At the DFT (r2SCAN) level, a neutral tellurium monovacancy (next to 1 Mo and 2 Zr) in a sheet of Mo<sub>2</sub>Se<sub>4</sub>Te<sub>2</sub>Zr (27-atom cell) shows a density of states within about 0.4 eV of the Fermi level of 0.394 states/eV per atom.
At the HISS level, substitutional iron in 2H-metallic silver (1 in 36) shows a density of states within about 0.4 eV of the Fermi level of 0.219 states/eV per atom, a spin polarisation near the Fermi level of -2.25 % and a largest spin moment on one atom of 3.805 μB.
At the hybrid DFT (HSE06) level, a tin-for-silicon substitution (9-fold site) in Rh<sub>3</sub>ScSi<sub>7</sub> (R-3c) (1 in 28) shows a density of states within about 0.4 eV of the Fermi level of 0.136 states/eV per atom.
At the hybrid DFT (HSE06) level, In substituting for Sb in Sc4CuC2Sb (P-6m2) (1 in 4) shows a density of states within about 0.4 eV of the Fermi level of 0.401 states/eV per atom.
According to DFT (LDA), an aluminum-for-titanium substitution in δ′-dititanium nitride (25% Al) has a density of states within about 0.4 eV of the Fermi level of 0.507 states/eV per atom.
At the HISS level, InSb<sub>2</sub>Sn (R-3m) shows a density of states within about 0.4 eV of the Fermi level of 0.424 states/eV per atom.
According to DFT (r2SCAN), PdRuSc<sub>2</sub> (P4/mmm) (remark: doubtful) has a density of states within about 0.4 eV of the Fermi level of 0.300 states/eV per atom.
At the DFT (r2SCAN) level, a gallium-for-germanium substitution in Ge<sub>6</sub>Rh<sub>7</sub>Sc<sub>4</sub> (Im-3m) (1 in 12) shows a density of states within about 0.4 eV of the Fermi level of 0.424 states/eV per atom.
At the DFT-PBEsol level, Sc7MoN8 (P4/mmm) (far pair) shows a density of states within about 0.4 eV of the Fermi level of 0.198 states/eV per atom.
At the hybrid DFT (HSE06) level, Ta substituting for Ca (next to 12 Al, 3 Ca and 1 La) in Ca3LaAl8 (R3m) (16.7% Ta) shows a density of states within about 0.4 eV of the Fermi level of 0.405 states/eV per atom.
At the r2SCAN+D3(BJ) level, a bismuth-for-molybdenum substitution (site 1 of 2) in Mo<sub>2</sub>Se<sub>8</sub>TaW (Cm) (1 in 4) shows a density of states within about 0.4 eV of the Fermi level of 0.422 states/eV per atom.
At the r2SCAN+D3(BJ)-ATM+SOC level, an indium-for-hafnium substitution (8-fold site) in Ge<sub>3</sub>Hf<sub>5</sub> (P6<sub>3</sub>/mcm) (1 in 20) shows a density of states within about 0.4 eV of the Fermi level of 0.507 states/eV per atom.
According to OFR2, C<sub>4</sub>Hf<sub>2</sub>ScTa (P2/m) has a density of states within about 0.4 eV of the Fermi level of 0.153 states/eV per atom.
At the DFT (LDA) level, a vanadium-for-tantalum substitution (site 1 of 2) in C<sub>4</sub>HfTa<sub>3</sub> (I4/mmm) (1 in 12) shows a density of states within about 0.4 eV of the Fermi level of 0.308 states/eV per atom.
At the r2SCAN+D3(BJ) level, a neutral aluminum monovacancy in AlRu<sub>2</sub>Ta<sub>3</sub> (P4/mmm) (24-atom cell) shows a density of states within about 0.4 eV of the Fermi level of 0.618 states/eV per atom.
According to DFT-PBEsol, a neutral Ca vacancy in Ca2LaAl9 (C2/m) (36-atom cell) has a density of states within about 0.4 eV of the Fermi level of 0.469 states/eV per atom.
At the DFT-PBEsol level, Co<sub>2</sub>Ge<sub>4</sub>Hf<sub>3</sub> (C2/m) shows a density of states within about 0.4 eV of the Fermi level of 0.572 states/eV per atom.
At the SOGGA level, a zirconium-for-hafnium substitution in Al<sub>2</sub>HfPt<sub>4</sub>Sc (P-6m2) (1 in 4) shows a density of states within about 0.4 eV of the Fermi level of 0.489 states/eV per atom.
According to HISS+SOC, V4Ni2Pd (Cmmm) has a density of states within about 0.4 eV of the Fermi level of 0.565 states/eV per atom and an energy of mixing from V4Ni3 and V4Pd3 in the P6/mmm structure of 13.47 meV/atom.
According to DFT-PBEsol, C<sub>5</sub>Cr<sub>8</sub>P<sub>3</sub> (C2) has a density of states within about 0.4 eV of the Fermi level of 0.547 states/eV per atom.
At the DFT (r2SCAN) level, C15 Co<sub>2</sub>Ti (Fd-3m) shows a density of states within about 0.4 eV of the Fermi level of 1.298 states/eV per atom.
At the DFT (r2SCAN) level, Te substituting for Sb (next to 4 In) in In4AlAs3Sb2 (R3m) (1 in 8) (remark: doubtful) shows a density of states within about 0.4 eV of the Fermi level of 0.124 states/eV per atom.
At the mBEEF level, Zn substituting for Cu in L10 AuCu (P4/mmm) (1 in 16) shows a density of states within about 0.4 eV of the Fermi level of 0.282 states/eV per atom.
According to OFR2, a strontium-for-yttrium substitution in Rh<sub>3</sub>Y<sub>2</sub>Zr (P-3m1) (1 in 12) has a density of states within about 0.4 eV of the Fermi level of 0.585 states/eV per atom.